Simulation summary

Ba4N3F (Pm-3m) was studied in HISS, where its density of electronic states g(E) within roughly 0.2 eV on either side of the Fermi level equals 0.392 states/eV per atom. Within HSE06+D3(BJ), Hf2TiSe3Te3 (P3m1) (+4.5% [11-20] uniaxial strain, lateral dimensions fixed) is found to have a density of electronic states g(E) within roughly 0.2 eV on either side of the Fermi level of 0.149 states/eV per atom, an energy relative to the unstrained structure of 15.19 meV per atom and a uniaxial stress (+ tensile, − compressive) of 4.313 GPa. Ca2Pd3Si (R-3m) was studied in optPBE-vdW, where its density of electronic states g(E) within roughly 0.2 eV on either side of the Fermi level equals 0.317 states/eV per atom. Within r²SCAN+rVV10+SOC, ZrMoS3Te (P3m1) is found to have a density of electronic states g(E) within roughly 0.2 eV on either side of the Fermi level of 0.451 states/eV per atom.